## AlV5Zn2 [I4/mmm]
PBEsol results
formation energy from the elements: -0.07 eV atom⁻¹

## Ag3SnTe4 [Pmn21]
mBEEF results
remark: doubtful: it includes the strain energy of another functional's geometry
formation energy from the elements: -0.18 eV atom⁻¹

## Fe3Pd [P2/m]
rev-vdW-DF2 results
formation energy from the elements: 0.08 eV atom⁻¹

## CdFeMn [Pnma]
HSE06 results
remark: doubtful
formation energy from the elements: 0.16 eV atom⁻¹

## Ga2GeSiV12 [Fm-3]
vdW-DF2 results
formation energy from the elements: -0.14 eV atom⁻¹

## Cu3Ga8Ir [Pm-3m]
PET-OMat-S (machine-learned potential) results
formation energy from the elements: -0.17 eV atom⁻¹

## InNa2ScSe4 [I-4]
AM05 results
remark: doubtful: it relaxed to a cell whose proportions differ from the given one's by over 8%
formation energy from the elements: -1.06 eV atom⁻¹

## Al6MoNb [Cmmm]
PBEsol results
formation energy from the elements: -0.35 eV atom⁻¹

## C7H5P [Pc]
r2SCAN results
remark: doubtful: it includes the strain energy of another functional's geometry
formation energy from the elements: 0.19 eV atom⁻¹

## NbZr2C2 [Immm]
HSE06 results
formation energy from the elements: -0.77 eV atom⁻¹

## CaO8Pd4 [R-3m]
HSE06 results
formation energy from the elements: -0.61 eV atom⁻¹

## Cd3S2Se2Sn [Pmm2]
MACE-MPA-0 (machine-learned potential) results
formation energy from the elements: -0.47 eV atom⁻¹

## BiCdInTe [R3m]
HSE06 results
formation energy from the elements: -0.31 eV atom⁻¹

## AgNaO6Ta2 [Amm2]
PBEsol results
formation energy from the elements: -2.36 eV atom⁻¹

## BaPbRhSr [R3m]
PET-OMat-S (machine-learned potential) results
formation energy from the elements: -0.29 eV atom⁻¹

## Pd7Sn [Fm-3m]
PBEsol results
formation energy from the elements: -0.28 eV atom⁻¹

## CaInI3 [R3m]
HSE06 results
formation energy from the elements: -1.31 eV atom⁻¹

## GaIr8 [I4/mmm]
MACE-MPA-0 (machine-learned potential) results
formation energy from the elements: -0.04 eV atom⁻¹

## AgNiRu3 [Cm]
MACE-MPA-0 (machine-learned potential) results
formation energy from the elements: 0.32 eV atom⁻¹

## AlAs3Ga2 [F222]
r²SCAN-L results
remark: doubtful: it includes the strain energy of another functional's geometry
formation energy from the elements: 0.01 eV atom⁻¹

## InPd3Y2 [P4/mmm]
r2SCAN results
formation energy from the elements: -0.81 eV atom⁻¹

## Pt5CdSi [P4/mmm]
PET-OMat-S (machine-learned potential) results
formation energy from the elements: -0.43 eV atom⁻¹

## Pt2CuSi [Fmmm]
r2SCAN results
formation energy from the elements: -0.43 eV atom⁻¹

## CoCuSe4Sn [Imma]
r²SCAN+rVV10 results
formation energy from the elements: -0.37 eV atom⁻¹

## CuNiPdSi3Y3 [P-6]
r2SCAN results
formation energy from the elements: -0.74 eV atom⁻¹

## AlHf2N [R-3m]
LDA results
remark: doubtful: it includes the strain energy of another functional's geometry
formation energy from the elements: -1.36 eV atom⁻¹

## C2PbSeTi4 [P-6m2]
PBEsol results
formation energy from the elements: -0.93 eV atom⁻¹

## Cr3Ni5 [Cmmm]
PBEsol results
remark: doubtful
formation energy from the elements: 0.03 eV atom⁻¹

## F6NiRu [P312]
PBEsol results
formation energy from the elements: -1.66 eV atom⁻¹

## AuIrS4 [P2/m]
RPA@r²SCAN results
formation energy from the elements: -0.35 eV atom⁻¹

## C3Ge3HfTa5 [P3m1]
WC results
remark: doubtful: it includes the strain energy of another functional's geometry
formation energy from the elements: 0.15 eV atom⁻¹

## C2Cr2Hf3N3 [R3m]
PBEsol results
formation energy from the elements: -1.01 eV atom⁻¹